Calculated properties

Formula, Symmetry, Theory, Mean atomic volume [A^3/atom]
ordered CuIn0.5Al0.5Te2, I-4, DFT (PBEsol), 28.1